DFT results

When orthorhombic CuPt (space group Cmmm, orthorhombic) is calculated with DFT-LDA, the density of states within about 0.2 eV of the Fermi level is 0.427 states/eV per atom and the mean Fermi velocity is 7.563 10⁵ m/s.
When hexagonal IrMg3 (space group P6_3/mmc, hexagonal) (+4.5% biaxial strain in the (0001) plane) is calculated with GGA-PBE, the density of states within about 0.2 eV of the Fermi level is 0.378 states/eV per atom.
We ran GGA-PBEsol on TaMo2N3 (space group P-3m1) (at 9 GPa) and found that its density of states within about 0.2 eV of the Fermi level is 0.547 states/eV per atom.
We ran GGA-PBEsol on RuAs (space group Pnma) (-3% uniaxial strain along [001], other dimensions held) and found that its density of states within about 0.2 eV of the Fermi level is 0.656 states/eV per atom, its energy relative to the unstrained cell is 13.41 meV/atom and its uniaxial stress, positive in tension is -9.849 GPa.